Computed values

We ran GGA-PBEsol on Ti2ON (P-62m) (superlattice, 1/1 stacking) and found that its ΔHf is -2.16 eV/atom.
When TiMoS2TeSe (P3m1) (superlattice, 2/2 stacking) is calculated with r2SCAN+rVV10, the ΔHf is -0.96 eV/atom.
We ran RPA@r2SCAN on SrMgPH (P-6m2) (remark: doubtful: the cell's symmetry or starting geometry may have kept it from a lower structure) and found that its ΔHf is -0.93 eV/atom.
We ran GGA-PBEsol on AsPTe2S4 (P1) (superlattice, 1/1 stacking) and found that its ΔHf is -0.02 eV/atom.
We ran PET-MAD-S 1.6 (machine-learned potential) on TaTiW2 intermetallic (P4/mmm) (superlattice, 1/1 stacking) and found that its ΔHf is -0.05 eV/atom.
When Cu3Ru3Ir2 intermetallic (P-3m1) (superlattice, 2/2 stacking) is calculated with OFR2 (remark: doubtful: it includes the strain energy of another functional's geometry), the ΔHf is 0.11 eV/atom.
We ran r2SCAN+rVV10 on ZrTiSe2H2Br2 (R3m) (1 + 1 superlattice) (remark: doubtful: it includes the strain energy of another functional's geometry) and found that its ΔHf is -1.24 eV/atom.
We ran PET-OMAD-S (machine-learned potential) on SrPb2 intermetallic (P-3m1) and found that its ΔHf is -0.39 eV/atom.
When Ba2CuAgSb2 (barium copper silver antimonide) (P-6m2) (superlattice, 1/1 stacking) is calculated with PET-OMat-S (machine-learned potential), the ΔHf is -0.71 eV/atom.
We ran GGA-PBEsol on TiPtGeSi (Pm) and found that its ΔHf is -0.58 eV/atom.
We ran HSE on Au3InBi2 intermetallic (I4/mmm) (remark: doubtful: it includes the strain energy of another functional's geometry) and found that its ΔHf is 0.00 eV/atom.
We ran r²SCAN on ZnHgAs2P2 (R3m) (2 + 2 superlattice) (remark: doubtful: it includes the strain energy of another functional's geometry) and found that its ΔHf is 0.17 eV/atom.
We ran RPA@r2SCAN on TiNbC (titanium niobium carbide) (P-3m1) (superlattice, 2/2 stacking) and found that its ΔHf is -0.61 eV/atom.
We ran SCAN+rVV10 on chalcopyrite magnesium silicon arsenide and found that its ΔHf is -0.38 eV/atom.
When AgAsS (Pnma) is calculated with r²SCAN, the ΔHf is -0.13 eV/atom.
We ran RPA@r2SCAN on MoRuCo intermetallic (P6_3/mmc) and found that its ΔHf is 0.05 eV/atom.